Simulation summary

1. ReV2TaS8 in P2/m, monoclinic: rev-vdW-DF2 volume 17.8 Å³/atom
2. ordered MoSe0.25Te1.75 in Pm, monoclinic: vdW-DF-C09 (remark: doubtful) mean electron mass 0.55 m_e